At the r2SCAN level, AgZn<sub>2</sub>InTe<sub>4</sub> (I-4) shows a bulk modulus of 46 GPa.
At the r2SCAN level, the Ni<sub>2</sub>V<sub>4</sub>O<sub>9</sub> (10-2) surface (Cc) shows a specific surface energy of 1.2 J/m^2.
According to r2SCAN+rVV10, ferrous thiocyanate (Fe(SCN)<sub>2</sub>) (C2/m) has a bulk modulus of 26 GPa.
According to r2SCAN, the Mg<sub>2</sub>IrGe<sub>2</sub> (11-2) surface (C2/m) has a specific surface energy of 1.1 J/m^2.
According to r2SCAN, YBi<sub>3</sub>O<sub>6</sub> (Ia-3) has a magnetic moment of 0.0 Bohr magnetons per atom.
According to RPA, on RPBE's structures, the ZrIn<sub>3</sub> (112) surface (I4/mmm) has an E<sub>ads</sub>^RPA(CO) of -1.12 eV.
According to r2SCAN+D4, Bi3SbTe6 (Cm) has a sliding barrier ΔE<sub>slide</sub> of 2.24 meV/Å^2 and an interlayer slip barrier (harder-to-shear interface if there are two) of 2.24 meV/Å^2.
According to r2SCAN+U, Mn24HfSi7O32F16 (Cm) has a density of 4.26 g/cm3 and an energy above the convex hull of competing phases of 21 meV atom⁻¹.
According to the study of a defect (r2SCAN, against HSE06's band edges), Ag<sub>i</sub> in Ga<sub>2</sub>Al<sub>4</sub>O<sub>9</sub> (P-3c1) has a defect formation energy at mid-gap under the most favorable growth conditions of 7.60 eV and a formation energy of the interstitial with the Fermi level at midgap, referenced to the pure element of 7.60 eV.
According to r2SCAN, AgIn3Sb2Te2 (P-4m2) has an average volume per atom of 35 Å^3/atom.
When GaAs (F-43m) is measured, the surface energy is 0.76 J/m² ((110) face, fracture surface energy). According to r2SCAN+rVV10, 2H-gallium(III) arsenide has a flatness of the equilibrium crystal shape of 1, a Wulff area fraction of the main facet family of 41 % and a mean specific surface energy of the Wulff polyhedron of 0.83 J/m^2.
According to r2SCAN, the (111) surface of Cs3IO5 (Cmcm) has an ionization potential of 3.6 eV.
According to r2SCAN, double perovskite Ba<sub>2</sub>YSbO<sub>6</sub> has a modulus of rigidity (G) of 86 GPa and a Young's modulus of 216 GPa.
According to r2SCAN, KInMo<sub>6</sub>S<sub>6</sub> (P-6) has a formation enthalpy of -0.8 eV atom⁻¹.
At the r2SCAN+rVV10 level, K<sub>2</sub>TiS<sub>3</sub> (C2/c) shows a formation enthalpy of -1.6 eV atom⁻¹.
When Nb3B4 (Immm) is measured, the work function is 3.89 eV (298 K). At the r2SCAN level, the Nb<sub>3</sub>B<sub>4</sub> (015) surface (Immm) shows a work function Φ of 4.5 eV.